Formula  Space group  Functional  Result
Sr2Mg  I4/mmm  isotropic Eliashberg theory in PBEsol  T_c (isotropic Migdal–Eliashberg) 0.0 K
LiSrH2I  P4mm  DFT (r2SCAN)  net spin moment 0.00 μB/atom
LiNbPtCd  F-43m  DFT (PBE)  average volume per atom 16.3 Å3/atom
LiTl2YF6  Fm-3m  hybrid DFT (HSE06)  calculated energy gap 5.49 eV
Na6HS2F  Fm-3m  r²SCAN+rVV10  ΔH_f -1.37 eV atom⁻¹
Ca3In2N4  C2/c  DFT (r2SCAN)  ε_s 29.8
CsRh3PbS2  R-3m  r²SCAN, from the Fermi surface  average Drude plasma frequency 1.68 eV
Na2MgO2  Pnma  hybrid DFT (HSE06)  calculated lowest direct bandgap 3.75 eV
Tl2TiO3  Cmcm  r²SCAN, averaged at 300 K  ⟨m_h*⟩ 1.30 m0
Rb2ScReO6  Fm-3m  DFT (r2SCAN)  average volume per atom 13.2 Å3/atom
Pb2SiO4  R3  DFT (r2SCAN)  net spin moment 0.00 μB/atom
CsI3Br  P-6m2  r²SCAN+rVV10, from the optical spectrum  ω_p,intra 4.63 eV